Task: estimate the r2SCAN+rVV10 result for Na2TiSe2S (Imm2).
Answer: heat of formation -1.40 eV atom⁻¹

Task: estimate the DFT (r2SCAN) result for Ho2MgGe2 (P4/mbm).
Answer: crystal density 7.59 g/cm^3, signed distance to the hull of all other phases (positive above) -26 meV/atom and DOS at EF 0.24 per eV per atom